Simulation summary

HSE06 gives a defect pair of Hf incorporated on the La sublattice and the O vacancy in hexagonal La<sub>2</sub>O<sub>3</sub> in P-3m1, #164 (charge -2, spin 3/2, on the O site with 4 La at a mean 2.39 Å, about C3v symmetry, nucleus: La with 7 O at 2.36 to 2.80 Å, 3.69 Å from the atom with the most spin) (remark: hardly checked against measurements for such a metal; the ground state is unsure; the orbital term is left out, and may be large; the isotropic part lacks core polarization) a ¹³⁹La isotropic hyperfine coupling constant of 57.9 MHz and a ¹³⁹La dipolar hyperfine term A<sub>dip</sub> (A∥ = A<sub>iso</sub> + 2A_dip) of 6.78 MHz.